TiAl(001) (P4/mmm) on Sc₂O₃(110) (Ia3̄) by r2SCAN+rVV10 with HSE06 band edges (remark: this method failed a lab check: a barrier's change between two metals on one substrate) => φBn 1.16 eV, φBp 4.52 eV
PtGe₂(101) (Pnnm) on a CuSe₂(101) (Pnnm) substrate by r2SCAN+rVV10 => work of separation (WoS) 1.34 J m-2, shortest nearest-neighbour distance across the interface 2.52 Å, work function of PtGe₂ minus that of CuSe₂ -0.79 eV
a-Al₀.₉Si₀.₁O₁.₃₃N₀.₁₅/GaN stack by r2SCAN with hybrid band edges (remark: a learned potential made the glass) => ΔEv (hole barrier) 0.878 eV
Ru₄Si₃(010) (Pnma) on Mg₄Nb₂O₉(0001) (P3̄c1) by r2SCAN+rVV10 with HSE06 band edges (remark: this method failed a lab check: a barrier's change between two metals on one substrate) => φBn 2.46 eV, φBp 2.78 eV
Ru(0001) coating on Pd₂Si(112̄1) by r2SCAN+rVV10 => interfacial cleavage energy 4.25 J m-2, Wad (capped at 2γ_metal) 4.25 J m-2, contact angle 72 deg, interfacial distance 1.92 Å
P4/mbm Ta3B2(100) on Pnma LaAsTe(001) by r2SCAN+rVV10 => shortest nearest-neighbour distance across the interface 2.16 Å, potential step due to the interface dipole -0.02 eV
Se substituting for Ge at the NiGe(001)/Ge(001) interface, impurity sheet density 1.03×10¹⁴ cm⁻² by r2SCAN (remark: a nearly equal site gives another shift; the contact is strongly strained; an idealized interface; this method failed its lab check) => energy for Ge-site substitution in the NiGe interior with respect to the main interfacial site 0.96 eV
TaN(100) contact to monolayer MoSe₂ by r2SCAN+rVV10 with HSE06 band edges (remark: this method failed a lab check: a barrier's change between two contacts, against spectra) => φBn 0.498 eV, φBp 1.308 eV
PtGa2 on GaP(110) by r2SCAN => areal energy density of the interface 1.00 J m-2
Ir(111) on Al2O3(11−20) (corundum structure) by r2SCAN+rVV10 with HSE06 band edges => φBn 3.85 eV
NbRuSb(110) (F4̄3m)/BAs(110) (F4̄3m) heterostructure by r2SCAN+rVV10 with HSE06 band edges => valence band offset Ev(NbRuSb) − Ev(BAs) -0.06 eV, conduction band offset Ec(NbRuSb) − Ec(BAs) -0.83 eV
a-Nd₂Zr₂O₇/4H-SiC stack by r2SCAN with hybrid band edges (remark: a learned potential made the glass; this method failed a lab check: barrier for electrons; 4f levels left out) => ΔEc (Nd₂Zr₂O₇ relative to 4H-SiC) 0.324 eV